Computed values

Crystal, System, Theory, Remark, Result
"*N₂H₄ → *NH₂NH + *H on NH*-precovered Mo(321), 12.6 NH* nm⁻²", 1.11 nm² cell, optB88-vdW//rev-vdW-DF2, the same calculation in rev-vdW-DF2 missed its lab check on clean surfaces' barriers; any barrier to entering the layer is left out, "apparent activation barrier, referenced to the gas-phase reactant -0.48 eV"
elementary step HCOOH* → HCO* + OH* on Ru(0001) at an O precoverage of 5.9 nm⁻², 1.02 nm² cell, r²SCAN+rVV10//rev-vdW-DF2, "the same calculation in rev-vdW-DF2 missed its lab check on clean surfaces' barriers; the barrier may be too high, as the path starts above the reactants' lowest state; any barrier to entering the layer is left out", "apparent activation barrier, referenced to the gas-phase reactant -0.32 eV"
elementary step Ir(CH₂CHCH₂)(CO)₃* → Ir(CO)₃* + CH₂CHCH₂* on Ir(111) at an O precoverage of 7.4 nm⁻², 1.61 nm² cell, RPBE//rev-vdW-DF2, "the barrier may be far too high, as the path may not begin at the reactant's lowest pose; a lower path, on which other bonds change too, may exist", "apparent activation barrier, referenced to the gas-phase reactant 1.92 eV; ΔΔE_TS (covered − clean, each vs. gas phase) 2.75 eV"
"*CH₃CH₂I → *C₂H₅ + *I on CO*-precovered Rh(111), 9.9 CO* nm⁻²", 1.01 nm² cell, RPBE//rev-vdW-DF2, any barrier to entering the layer is left out, "apparent activation barrier, referenced to the gas-phase reactant 2.10 eV"